Simulation summary

Compound	Space group	Method	Total magnetic moment per atom [μB/atom]
PtTi₁₅O₃₂	P1	DFT-r2SCAN	0.00
Ag₁₆Hg₇PdGe₈S₃₂	P1	r2SCANh	0.03